{"formula": "Mo", "sg": "Im-3m", "case": "cleavage through a sheet of interstitial C in the (100) plane, 2.52 C per nm² or 1 per 4 primitive cells of the plane, neutral cell, cut between atomic planes 1.58 Å apart", "xc": "DFT (r2SCAN)", "remark": "not checked against measurements; r2SCAN probably overstates the clean faces' magnetism", "W_sep(with C) − W_sep(pure) per C atom for rigid cleavage [eV]": -1.78, "maximum traction under rigid separation [GPa]": 40.1, "relative change in maximum cleavage stress compared with the pristine crystal [%]": -6.4}
{"formula": "molybdenum disilicide", "sg": "I4/mmm", "case": "brittle cleavage on a (001) plane containing an interstitial carbon layer, C11b, C areal density 2.44 atoms/nm², i.e. 1 per 4 primitive cells of the cleavage plane, no net charge, cleavage between layers separated by 1.33 Å, symmetric Si termination", "xc": "PBEsol on rescaled r²SCAN geometries", "remark": "not checked against measurements", "W_sep(with C) − W_sep(pure) per C atom for rigid cleavage [eV]": -2.87, "peak cohesive stress in unrelaxed cleavage, approximated by the stress at r2SCAN's peak-stress opening [GPa]": 31.0, "estimated change in peak cohesive stress (σ_max − σ_max,pure)/σ_max,pure at the r2SCAN peak-traction opening [%]": -13.5}